Formula & Space group & Case & Method & Remark & E$_{surf}$ [J/m2] \\
\hline
Mg2ZnO3 & Cmmm & (010) surface, 6.4 Å film & r2SCAN+rVV10 & - & 1.16 \\
(010) orthorhombic NbFeGe surface & Pnma, orthorhombic & 9.5 Å thick film & r²SCAN & doubtful: the reference from which the result counts may be unsound & 1.69 \\
(110) monoclinic TiNb$_2$C$_2$ surface & C2/c, monoclinic & 8.9 Å thick film & PBEsol & - & 3.43 \\
(001) orthorhombic TbNiAl$_2$ surface & Cmcm, orthorhombic & 3.4 Å thick film & PBEsol & - & 1.82 \\